Formula & Space group & Method & Result \\
\hline
LiH2F3 & No. 62 & r2SCAN+rVV10 & hole eff. mass (b direction) 2.0 m₀; hole mass parallel to the c-axis 13 m₀; hole eff. mass (a direction) 19 m₀ \\
Ba2Ti6O13 & No. 12 & r2SCAN+U & hole eff. mass (b direction) 6.0 m₀; hole mass 3° off the bc-plane normal 39 m₀ \\
MnFeSi2O6 & No. 15 & r2SCAN+U & effective mass of holes in a direction inclined at 10° to [10−1] 12 m₀; hole eff. mass (b direction) 17 m₀; effective mass of holes in a direction inclined at 24° to [101] 18 m₀ \\
Li2MgTeSe4 & Imma & r2SCAN & hole mass parallel to the c-axis 0.19 m₀; hole eff. mass (b direction) 1.1 m₀; hole eff. mass (a direction) 1.2 m₀ \\